DFT results

Zr4Rh4SbAs3 (P-43m) (-2.25% uniaxial strain along [001]) was studied in PBEsol, where its hole eff. mass (directional harmonic avg.) equals 0.373 mₑ, its strain-induced change in total energy equals 4.661 meV atom⁻¹ and its uniaxial tensile stress (negative in compression) equals -3.508 GPa. Within PBEsol+DMFT, Mn2FeGe (P4/mmm) is found to have a calculated band gap E_g of 0.00 eV.